Q: What does transition-state theory on ωB97M-V//r²SCAN+rVV10 give for MoOCl4 adsorbed on Cl-terminated α-cristobalite SiO$_{2}$(101) (4.9 Cl/nm²) (1.63 nm² periodic slab, gas held at 10 Pa) (remark: not checked against measurements)?
A: The log10 θ$_{mol}$,eq (fractional, non-reactive) at 250 °C is -8.5.

Task: estimate the RPBE//r²SCAN+rVV10 result for the reaction C2H2N3* + H2 → triazole + H* at a full inhibitor layer of 1,2,4-triazole (bound by triazole → C2H2N3* + ½ H2; 5.6 per nm²) on clean (100)-oriented TiN surface (supercell area of 1.78 nm²) (remark: r2SCAN+rVV10 missed its lab check on layers' densities and losses).
Answer: reaction energy to the adsorbed products, relative to the separated reactants 1.09 eV, overall energy change of reaction from isolated reactants to isolated products 0.44 eV and product desorption energy -0.65 eV

Task: estimate the transition-state theory on ωB97M-V//r²SCAN+rVV10 result for the reaction O-H* + Ru(tmm)(CO)3 → O-Ru(CO)3(tmm·H)* (Ru(tmm)(CO)3 = tricarbonyl(trimethylenemethane)ruthenium) on aminated monoclinic HfO$_{2}$(001) with 3.8 × 10¹⁴ cm⁻² bridging NH$_{2}$ and 3.8 × 10¹⁴ cm⁻² bridging OH (1.06 nm² periodic slab, gas held at 10 Pa) (remark: r2SCAN+rVV10 missed its lab check on sticking probabilities; a lower path may exist; a lower, reacted state exists; crowded by its periodic images; the slab has a lower form; with estimated vibrations).
Answer: log10 of the net rate per site in s⁻¹ at 150 °C, ignoring competing reactions -24.1, log10 of the net rate per site in s⁻¹ at 250 °C, ignoring competing reactions -19.4, log10 of the net rate per site in s⁻¹ at 350 °C, ignoring competing reactions -16.3 and log10 of the net rate per site in s⁻¹ at 450 °C, ignoring competing reactions -13.9

Task: estimate the transition-state theory on rev-vdW-DF2//r²SCAN+rVV10 result for the reaction Ru(tmm)(CO)3 → C7H5O3Ru* + H* (by C-H scission; Ru(tmm)(CO)3 = tricarbonyl(trimethylenemethane)ruthenium) at a full inhibitor layer of phenol (bound by phenol → C6H5O* + ½ H2; 2.5 per nm²) on bare Ru(0001) (1.57 nm² cell, gas at 10 Pa) (remark: not checked against measurements; with estimated vibrations).
Answer: log10 of the first-order rate constant for reaction of the adsorbed species, in s⁻¹, at 250 °C -7.9

Task: estimate the r²SCAN+rVV10 result for the reaction C7H18NO2Si* → C3H8N* + C4H10O2Si* at a full inhibitor layer of (3-aminopropyl)triethoxysilane (bound by APTES → SiC7H18NO2* + C2H5O*; 1.3 per nm²) on clean W(110) surface (supercell area of 1.48 nm²) (remark: this method missed its lab check on layers' densities and losses; the products may lie far above their lowest places).
Answer: ΔE$_{rxn}$ to the adsorbed products 0.09 eV

Task: estimate the transition-state theory on r²SCAN+rVV10 result for the reaction Hf(OiPr)4 → Hf(OiPr)3* + OiPr* (Hf(OiPr)4 = tetraisopropoxohafnium) at a full inhibitor layer of acetic acid (bound by AcOH → C2H3O2* + ½ H2; 6.7 per nm²) on clean Cu(111) surface (1.48 nm² periodic slab, gas held at 10 Pa) (remark: not checked against measurements; a higher saddle may lie on the way; a product has no bond to the surface, and might desorb; a surface atom is drawn up, over an unknown barrier; from a constrained structure, not a true saddle; the inhibitors move aside, over an unknown barrier; the product can fall back, so it assumes a further step that takes 1 s; with estimated vibrations).
Answer: log10 of the net rate per site in s⁻¹ at 150 °C, ignoring competing reactions -26.1, log10 of the net rate per site in s⁻¹ at 250 °C, ignoring competing reactions -23.4 and log10 of the net rate per site in s⁻¹ at 350 °C, ignoring competing reactions -22.1